Compound & Space group & Case & Functional & ħω_p (Drude) [eV] \\
\hline
intermetallic SrTl3 & Pm-3m & wavelength: 633, thickness: 10 & PBE, from the optical spectrum & 6.85 \\
calcium actinium telluride (CaAc2Te7) & Pmmn & - & r²SCAN+rVV10, from the optical spectrum & 5.19 \\
Lu3In & Pm-3m & - & r²SCAN, from the optical spectrum & 3.91 \\
Cr2AlB2 & Cmmm & - & r²SCAN, from the optical spectrum & 2.84 \\
magnesium aluminum antimonide (MgAlSb) & I4/mmm & wavelength: 400, thickness: 10 & r²SCAN, from the optical spectrum & 5.93 \\
ThRu2SiC & Cmcm & wavelength: 450, thickness: 10 & PBEsol, from the optical spectrum & 2.99 \\
intermetallic NaTiNi2 & Fm-3m & - & r²SCAN, from the optical spectrum & 5.34 \\
Pd2AuTe3Se3 & P31m & - & r²SCAN+rVV10, from the optical spectrum & 4.75 \\
potassium thorium selenide (KThSe4) & Cmmm & - & r²SCAN+rVV10, from the optical spectrum & 5.02 \\
Mo3Sb4Te2S6 & P-6m2 & wavelength: 633, thickness: 10 & PBEsol, from the optical spectrum & 6.53 \\
strontium cadmium carbide (SrCdC4) & Fmmm & wavelength: 450, thickness: 10 & r²SCAN, from the optical spectrum & 3.96 \\
NaPtSi & Pnma & - & r²SCAN+rVV10, from the optical spectrum & 4.66 \\
cesium palladium chloride (Cs2PdCl5) & P4/mmm & - & r²SCAN+rVV10, from the optical spectrum & 2.16 \\
GaTh2N2 & P4/nmm & - & r²SCAN+rVV10, from the optical spectrum & 4.79 \\
thorium iridium telluride (Th5IrTe4) & C2/m & - & r²SCAN+rVV10, from the optical spectrum & 2.49 \\
Hf2NCl2 & P-3m1 & - & r²SCAN+rVV10, from the optical spectrum & 4.57 \\